Computed values

r2SCAN+rVV10 on r2SCAN geometries gives brittle cleavage parallel to the (100) crystallographic plane of cubic BaSnO₃ (Pm3̄m, cubic) (cubic perovskite, interplanar spacing 2.07 Å at the cleavage plane, asymmetric termination with Ba+O on one face and Sn+O on the other) (remark: not checked against measurements) a rigid-block cohesive strength estimated at the separation of maximum traction in r2SCAN of 20.2 GPa.